Calculated properties

DFT-LDA run on TiGeS2Se2, sheet (remark: doubtful: it includes the strain energy of another functional's geometry) finished: E_mix (reference: TiSSe and GeSSe sheets of the same type) = 28.36 meV atom⁻¹